When Zr6FeAs2 [P-62m] is calculated with hybrid DFT (HSE06), the density of states within about 0.4 eV of the Fermi level is 0.647 states/eV per atom, the shear modulus (Hill average) is 84.19 GPa, the Young's modulus (Hill average) is 208.7 GPa, the elastic constant C11 is 239.4 GPa, the elastic constant C12 is 88.22 GPa and the elastic constant C13 is 80.44 GPa. When Cr substituting for V (site 2 of 2) in V3Mo8 [C2/m] (1 in 9) is calculated with r2SCAN+rVV10, the density of states within about 0.4 eV of the Fermi level is 0.538 states/eV per atom. We ran hybrid DFT (HSE06) on PtCdAg₃ [Cm] and found that its density of states within about 0.4 eV of the Fermi level is 0.248 states/eV per atom and its energy of mixing from PtAg4 and PtCd4 in the I4/m structure is -53.67 meV/atom. When BaPtCu [P-6m2] is calculated with rMS-RPBEl, the density of states within about 0.4 eV of the Fermi level is 0.422 states/eV per atom.